{"formula": "gaseous AgMe", "case": "name: methylsilver", "xc": "ωB97X-D3(BJ)", "zero-point energy [eV]": 0.951, "lowest harmonic frequency [cm⁻¹]": 484, "maximum harmonic wavenumber ν̃_max [cm⁻¹]": 3173}
{"formula": "gaseous Ru(CO)3(NH3)", "case": "name: amminetricarbonylruthenium", "xc": "ωB97X-D3(BJ)", "zero-point energy [eV]": 1.747}
{"formula": "gaseous Mg(NMe2)2⁻", "case": "doublet, anion of: bis(dimethylamido)magnesium", "xc": "ωB97X-D3(BJ)", "zero-point energy [eV]": 4.368}
{"formula": "gaseous In(SiMe3)Cl2", "case": "name: dichloro(trimethylsilyl)indium", "xc": "ωB97X-D3(BJ)", "zero-point energy [eV]": 3.115}
{"formula": "gaseous OsOCl3", "case": "name: trichlorooxoosmium", "xc": "ωB97X-D3(BJ)", "zero-point energy [eV]": 0.186, "lowest harmonic frequency [cm⁻¹]": 69, "maximum harmonic wavenumber ν̃_max [cm⁻¹]": 1069}
{"formula": "gaseous BMeBr⁻", "case": "singlet, anion of: bromo(methyl)boron", "xc": "ωB97X-D3(BJ)", "zero-point energy [eV]": 1.021, "lowest harmonic frequency [cm⁻¹]": 108, "maximum harmonic wavenumber ν̃_max [cm⁻¹]": 3088}
{"formula": "gaseous Ti(NH2)3(NMe2)⁻", "case": "doublet, anion of: triamido(dimethylamido)titanium", "xc": "ωB97X-D3(BJ)", "zero-point energy [eV]": 4.156}
{"formula": "gaseous SnMe2Et⁺", "case": "singlet, cation of: ethyldimethyltin", "xc": "ωB97X-D3(BJ)", "zero-point energy [eV]": 3.745}
{"formula": "gaseous Ti(C5Me5)(OMe)⁻", "case": "doublet, anion of: methoxo(pentamethylcyclopentadienyl)titanium", "xc": "ωB97X-D3(BJ)", "remark": "a ground state's spin is unsure; more diffuse functions might bind the anion more", "zero-point energy [eV]": 7.141}
{"formula": "gaseous GaCl(NEt2)", "case": "name: chloro(diethylamido)gallium", "xc": "ωB97X-D3(BJ)", "zero-point energy [eV]": 3.829}
{"formula": "gaseous TiCp(NMe2)3⁺", "case": "doublet, cation of: (cyclopentadienyl)tris(dimethylamido)titanium", "xc": "ωB97X-D3(BJ)", "zero-point energy [eV]": 9.088}
{"formula": "gaseous Ru(MeCp)2⁺", "case": "doublet, cation of: bis(methylcyclopentadienyl)ruthenium", "xc": "ωB97X-D3(BJ)", "zero-point energy [eV]": 6.184}